{"formula": "ZrO2 (polar orthorhombic, No. 29) doped with Sc and Nb on 12.5% and 12.5% of the cation sites respectively", "case": "zero stress, one Zr24Sc4Nb4O64 SQS supercell, coherent switching, oxygen moving across the cation planes, Pbcm pathway", "xc": "DFT-PBEsol", "remark": "the same calculation in r2SCAN+rVV10 missed its lab check; real films switch at far lower fields", "theoretical intrinsic coercivity from the steepest slope of the polarization-reversal path, forward [MV/cm]": 15.0, "E_c,int from the path's maximum slope, backward direction [MV/cm]": 14.3}
{"formula": "polar Pca2₁ phase of HfO2 with 25 cat.% Ce", "case": "stress-free cell, one SQS of composition Hf24Ce8O64, uniform +P to -P reversal, polar ↔ spacer layers", "xc": "r2SCAN+rVV10", "remark": "this method missed its lab check; real films switch at far lower fields", "theoretical intrinsic coercivity from the steepest slope of the polarization-reversal path, forward [MV/cm]": 8.8, "E_c,int from the path's maximum slope, backward direction [MV/cm]": 5.8}
{"formula": "wurtzite Al0.75Sc0.25N carrying Zn on the cation sublattice at 4.17% site occupancy and O on the anion sublattice at 4.17% site occupancy", "case": "stress-free, single Al34Sc12Zn2N46O2 special quasirandom structure, collective polarization reversal through the hexagonal-BN-like intermediate", "xc": "r2SCAN+rVV10", "remark": "this method missed its lab check; real films switch at far lower fields", "theoretical intrinsic coercivity from the steepest slope of the polarization-reversal path, forward [MV/cm]": 18.4, "E_c,int from the path's maximum slope, backward direction [MV/cm]": 17.6}
{"formula": "HfO2 (polar orthorhombic, No. 29) doped with In and Ta on 3.12% and 3.12% of the cation sites respectively", "case": "stress-free cell, one SQS of composition Hf30InTaO64, uniform +P to -P reversal, polar ↔ spacer layers", "xc": "r2SCAN+rVV10", "remark": "this method missed its lab check; real films switch at far lower fields", "theoretical intrinsic coercivity from the steepest slope of the polarization-reversal path, forward [MV/cm]": 15.7, "E_c,int from the path's maximum slope, backward direction [MV/cm]": 15.6}